Calculated properties

β-gallium(II) sulfide (biaxially strained by +1.6% in the (0001) plane, cell otherwise fixed) was studied in PBE+D3(BJ), where its computed energy gap equals 1.31 eV. Experiment gives unstrained GaS (P63/mmc) a band gap of 2.5 eV.

Within GGA-PBEsol, ZrGeO$_4$ (zirconium germanate) [P$\bar{4}$m2] (lattice fixed to that of ZrNbO$_4$) is found to have a mean NN distance of 1.995 Å and an average nearest-neighbor distance at the 8-coordinate Ge site of 2.179 Å.